Calculated properties

Q: What does r2SCAN+D3(BJ) give for ScBiSb₂Se₂Te₄ [Pm, #6]?
A: The lowest optical phonon at the zone centre (negative if imaginary) is 39.08 cm⁻¹.

Task: estimate the r²SCAN result for BaSr₃Ni₄Si₄ (barium strontium nickel silicide) [I4mm, #107] (+2.25% (100) biaxial strain, out-of-plane dimension fixed).
Answer: lowest optical phonon at the zone centre (negative if imaginary) 62.42 cm⁻¹

Task: estimate the HSE result for TiAgAl [P63/mmc].
Answer: lowest optical phonon at the zone centre (negative if imaginary) 81.72 cm⁻¹

Q: What does GGA-PBEsol give for NaCdIrH₆ (sodium cadmium iridium hydride) [F4̄3m, #216]?
A: The lowest optical phonon at the zone centre (negative if imaginary) is 70.19 cm⁻¹.

Q: What does r²SCAN give for Mg₃Zn₃S₂Se₄ [Cm, #8]?
A: The lowest optical phonon at the zone centre (negative if imaginary) is 54.03 cm⁻¹.

Q: What does HSE give for Ca₂Ag₃Au intermetallic [R3̄m, #166] (at the lattice parameters of Ca₂Pd₃Au)?
A: The lowest optical phonon at the zone centre (negative if imaginary) is 63.66 cm⁻¹.

Q: What does PET-OMAD-S (machine-learned potential) give for InGaBP₃ [P6₃mc, #186]?
A: The lowest optical phonon at the zone centre (negative if imaginary) is 38.74 cm⁻¹.

Q: What does GGA-PBEsol give for NaScAs₂O₇ [C2, #5]?
A: The lowest optical phonon at the zone centre (negative if imaginary) is 30.75 cm⁻¹, the mean electronic relative permittivity is 3.400 and the long-wavelength refractive index (mean over directions) is 1.844.

Q: What does PET-OMat-S (machine-learned potential) give for B4N2PAs [P3m1]?
A: The lowest optical phonon at the zone centre (negative if imaginary) is 142.1 cm⁻¹.

Q: What does PBE0 give for xenotime-type GdAsO₄ (shear strain of +1.12% between the [110] and [001] directions)?
A: The lowest optical phonon at the zone centre (negative if imaginary) is 99.49 cm⁻¹.

Task: estimate the r²SCAN result for ordered Sr₀.₈Ba₀.₂Te [I4/mmm, #139].
Answer: lowest optical phonon at the zone centre (negative if imaginary) 29.93 cm⁻¹, mean electronic relative permittivity 5.324, long-wavelength refractive index (mean over directions) 2.307 and birefringence (extraordinary less ordinary index) -0.001

Task: estimate the r²SCAN result for Mo3Cr [Immm] (+2% biaxial strain in the (001) plane).
Answer: lowest optical phonon at the zone centre (negative if imaginary) 137.3 cm⁻¹

Q: What does GGA-PBEsol give for MgSbSe₂I [C2/m, #12] (+1.6% [100] uniaxial strain)?
A: The lowest optical phonon at the zone centre (negative if imaginary) is 40.39 cm⁻¹, the mean electronic relative permittivity is 9.696 and the long-wavelength refractive index (mean over directions) is 3.114.

Task: estimate the SevenNet-0 (machine-learned potential) result for AlBAsSb [R3m, #160] (remark: doubtful: it relaxed to a cell whose proportions differ from the given one's by over 8%).
Answer: lowest optical phonon at the zone centre (negative if imaginary) 70.59 cm⁻¹

Q: What does MACE-MPA-0 (machine-learned potential) give for InAu₂Bi intermetallic [Pm, #6] (remark: doubtful: it relaxed to a cell whose proportions differ from the given one's by over 8%)?
A: The lowest optical phonon at the zone centre (negative if imaginary) is 27.07 cm⁻¹.

Q: What does r²SCAN give for Cd3ZnSTe3 [R3m]?
A: The lowest optical phonon at the zone centre (negative if imaginary) is 25.03 cm⁻¹.

Q: What does PET-MAD-S 1.6 (machine-learned potential) give for Sr₆SnS₈ (strontium tin sulfide) [Fm3̄m, #225]?
A: The lowest optical phonon at the zone centre (negative if imaginary) is 77.15 cm⁻¹.

Q: What does PET-OMat-S+D3(BJ) (machine-learned potential) give for Y3GaInN5 [Imm2]?
A: The lowest optical phonon at the zone centre (negative if imaginary) is -191.6 cm⁻¹.

Q: What does MACE-MPA-0 (machine-learned potential) give for GaAl₃N₂P₂ [Pm, #6]?
A: The lowest optical phonon at the zone centre (negative if imaginary) is 111.3 cm⁻¹.

Task: estimate the GGA-PBEsol result for ordered SrS₀.₇₅Se₀.₂₅ [P4/mmm, #123] (at p = 0.5 GPa).
Answer: lowest optical phonon at the zone centre (negative if imaginary) 55.46 cm⁻¹, mean electronic relative permittivity 5.014, long-wavelength refractive index (mean over directions) 2.239 and birefringence (extraordinary less ordinary index) -0.004

Q: What does PET-OMat-S (machine-learned potential) give for TaRuNiCu intermetallic [Pmmm, #47]?
A: The lowest optical phonon at the zone centre (negative if imaginary) is 135.6 cm⁻¹.

Q: What does r²SCAN give for BaCdPt₂Al intermetallic [I4̄m2, #119] (at the lattice parameters of BaCdPt₂In)?
A: The lowest optical phonon at the zone centre (negative if imaginary) is 52.75 cm⁻¹.

Q: What does r2SCAN+D3(BJ) give for Zr₂SSeTe₂ [P3m1, #156]?
A: The lowest optical phonon at the zone centre (negative if imaginary) is 20.80 cm⁻¹.

Q: What does LDA give for Rb2HgSnTe4 [I-42m]?
A: The lowest optical phonon at the zone centre (negative if imaginary) is 24.78 cm⁻¹.

Q: What does HSE give for PdWP2 [P63/mmc]?
A: The lowest optical phonon at the zone centre (negative if imaginary) is 68.64 cm⁻¹.

Task: estimate the GGA-PBEsol result for Cs₂MgPbSe₄ (cesium magnesium lead selenide) [I4̄2m, #121].
Answer: lowest optical phonon at the zone centre (negative if imaginary) 47.36 cm⁻¹

Task: estimate the r²SCAN result for In₃Ga₂Al₂Sb₇ (indium gallium aluminum antimonide) [R3m, #160].
Answer: lowest optical phonon at the zone centre (negative if imaginary) 23.77 cm⁻¹, mean lattice thermal conductivity at 300 K 12.80 W/(m K), lattice thermal conductivity across the c axis at 300 K 14.98 W/(m K), lattice thermal conductivity along the c axis at 300 K 8.453 W/(m K) and mean lattice thermal conductivity at 300 K with a single isotope of each element 12.97 W/(m K)

Task: estimate the PET-OMAD-S (machine-learned potential) result for Pb4HgTeSe4 [I4/m].
Answer: lowest optical phonon at the zone centre (negative if imaginary) 19.72 cm⁻¹

Q: What does MACE-MPA-0 (machine-learned potential) give for TaNbV₂N₄ (tantalum niobium vanadium nitride) [Pmm2, #25]?
A: The lowest optical phonon at the zone centre (negative if imaginary) is 134.9 cm⁻¹.

Task: estimate the r²SCAN result for In₂Al₃As₃Sb₂ [Imm2, #44].
Answer: lowest optical phonon at the zone centre (negative if imaginary) 38.29 cm⁻¹, mean lattice thermal conductivity at 300 K 12.44 W/(m K) and mean lattice thermal conductivity at 300 K with a single isotope of each element 12.53 W/(m K)

Q: What does PET-OMat-S (machine-learned potential) give for LiVCoAl intermetallic [F4̄3m, #216] (+2.4% (001) biaxial strain, out-of-plane dimension fixed)?
A: The lowest optical phonon at the zone centre (negative if imaginary) is 205.5 cm⁻¹.

Q: What does r²SCAN give for Sc₉Hf₂Zr intermetallic [Immm, #71] (uniaxial strain ∥ [010]: -2.25%, transverse dimensions constant)?
A: The lowest optical phonon at the zone centre (negative if imaginary) is 73.60 cm⁻¹.